compound	space group	case	method	result
trigonal MgZn3Se3Te	P3m1	biaxial ε_∥ = -0.5%, (11-20) plane	PET-OMAD-S (machine-learned potential)	E_strain 0.353 meV/atom; average in-plane normal stress (+ tensile, − compressive) -0.453 GPa
orthorhombic RaAlInTe4	I222	+2.4% uniaxial deformation along [100], cell otherwise fixed	hybrid DFT (HSE06)	lowest ω_opt(Γ) (< 0 if imaginary) 26.30 1/cm
monoclinic Rh3PtGa2	P2/m	-	optPBE-vdW	near-Fermi-level density of states (DOS, window half-width ≈ 0.2 eV) 0.752 states/eV per atom
rhombohedral ZrRuSi2	R-3m	keeping the ZrCoSi2 lattice	DFT (PBEsol)	(ρλ)_ab 11.28 10⁻¹⁶ Ω m²; ρ × λ parallel to the c axis 20.26 10⁻¹⁶ Ω m²